| formula | symmetry | theory | calculated height of the onset of absorption above the band gap [eV] |
|---|---|---|---|
| monoclinic TlIn5Se7 | P2_1/m, No. 11 | an independent-particle absorption spectrum (r2SCAN, shifted to r2SCAN+rVV10's gap) | 0.61 |